DFT results

TaMo5Rh2 in P-4m2, on the lattice of TaV5Rh2 by HSE03+SOC -> computed VBM–CBM gap 0.00 eV
Sr₂NiAl₂Ga in P6̄m2 by OFR2 -> density of states within about 0.2 eV of the Fermi energy 0.729 states/eV per atom
Cd2HgZnSe4 in R3m by Stillinger-Weber (force field) -> elastic stiffness c44 22.52 GPa, Poisson's ratio (Voigt–Reuss–Hill average) 0.296, isotropic aggregate VP 3.811 km/s, transverse acoustic velocity vT in polycrystalline form 2.052 km/s, θD from the mean sound velocity 229.0 K
Ce₂Fe₃CoP₄ in C222 by optB86b-vdW (remark: doubtful: it includes the strain energy of another functional's geometry) -> heat of formation -1.03 eV atom⁻¹
TiZrSb in I4mm by DFT (PBEsol) -> lowest ω_opt(Γ) (< 0 if imaginary) 169.7 cm^-1, phonon-induced electrical resistivity parallel to the basal plane at 300 K 61.91 μΩ cm, c-axis ρe-ph at 300 K 30.15 μΩ cm, electron-phonon interaction constant lambda 0.442, 300 K electron mean free path 3.320 nm
NbSi5C6 in P3m1 by hybrid DFT (HSE06) -> mean atomic volume 10.9 Å³/atom
CSi3 in P-6m2, +0.75% biaxial strain in the (0001) plane by GFN1-xTB (tight binding) (remark: without LO-TO splitting) -> highest Γ-point phonon frequency 674 cm^-1
WSSe in C2/m by optPBE-vdW -> heat of formation -0.47 eV atom⁻¹
HfV₂S₂Se₄ in P3m1 by DFT-LDA -> density of states within about 0.2 eV of the Fermi energy 0.509 states/eV per atom, spin polarisation near the Fermi level 34.07 %, max. atomic spin moment ms 1.046 μB
Y₃Sc₂GaN₆ in P4/mmm by HSE12 -> computed minimum direct band gap 1.521 eV, Hill shear modulus 139.2 GPa, VRH Young's modulus 335.6 GPa, elastic stiffness c11 381.5 GPa, elastic stiffness c12 76.77 GPa, elastic stiffness c13 107.8 GPa
ReB2-type ruthenium diboride by DFT (PBEsol) -> lowest ω_opt(Γ) (< 0 if imaginary) 179.7 cm^-1
Hg₆S₅Se in C222 by DFT (PBEsol) (remark: without LO-TO splitting) -> highest Γ-point phonon frequency 269 cm^-1
Y3Ni2Ag in P4/mmm by TASK -> computed VBM–CBM gap 0.00 eV
ScInSe₂ in P6₃/mmc by HSE03 -> computed minimum direct band gap 1.563 eV, hole effective mass (harmonic mean over directions) 0.212 mₑ
W₃S₈O in Cmmm, 8 GPa by GFN1-xTB (tight binding) -> computed VBM–CBM gap 0.00 eV
VFeCoGe in F4̄3m by DFT (r2SCAN) -> mean atomic volume 11.8 Å³/atom
TiPt₄Al₃ in P4/mmm, with the lattice vectors of TiRh₄Al₃ by DFT (PBEsol) -> computed VBM–CBM gap 0.00 eV
BaTiO₃ (barium metatitanate) in R3̄ by DFT (PBEsol) -> static relative permittivity 17.5 [measured: BaTiO3 (perovskite, P4mm): static permittivity = 1700 (ceramic)]
Sr₃Ga₂As₄ in C2/m by DFT (PBEsol) -> density of states within about 0.2 eV of the Fermi energy 0.103 states/eV per atom
Mg₄PtCu in I422 by DFT (PBEsol) -> Hill shear modulus 29.68 GPa, VRH Young's modulus 78.26 GPa, elastic stiffness c11 95.66 GPa, elastic stiffness c12 75.20 GPa, elastic stiffness c13 41.52 GPa, elastic stiffness c33 139.4 GPa
B19 MoRh by WC -> density of states within about 0.2 eV of the Fermi energy 0.773 states/eV per atom, mean Fermi velocity ⟨vF⟩ 5.164 10⁵ m/s
CuHg₂BS₄ in I4̄ by hybrid DFT (HSE06) -> mean atomic volume 19.3 Å³/atom
Ga₅N₂As₃ in R3m by optB88-vdW -> computed VBM–CBM gap 0.00 eV
ordered Ba₀.₅Sr₀.₅ScTe₃ in Cm by DFT (r2SCAN) -> mean atomic volume 37.9 Å³/atom